First-principles data

CrMnLiF$_6$ in P-31c, trigonal
functional: r2SCAN+U
Curie temp.: 5.2 K
mean-field transition temperature T$_{MF}$: 7.4 K
paramagnetic Curie–Weiss temperature: 6.5 K
spin-wave bandwidth: 1.9 meV
magnon stiffness: 2.5 meV Å²
exchange stiffness constant: 0.08 pJ/m
observed: CrMnLiF6 (LiMnGaF6 type, trigonal, P321): Curie-Weiss temperature = -8 K (90 to 473 K); CrMnLiF6 (P321): Curie temperature = 23 K

Fe3Al2Ge3 in P-1
functional: r2SCAN meta-GGA
magnetic moment per atom: 0.0 Bohr magnetons per atom